First-principles data

When amorphous Hf91Si9 oxide is calculated with r2SCAN+rVV10 (remark: a learned potential made the glass), the amorphous limit of thermal conductivity (Cahill–Pohl) at 300 K is 0.93 W m⁻¹ K⁻¹, the glass-limit thermal conductivity from Cahill's formula for T ≫ ΘD is 1.0 W m⁻¹ K⁻¹, the longitudinal sound velocity is 4.90 km s⁻¹ and the transverse sound velocity is 2.57 km s⁻¹.